We ran PBEsol on Ga2NSb (R3m) and found that its volume per atom is 18.4 Å³/atom.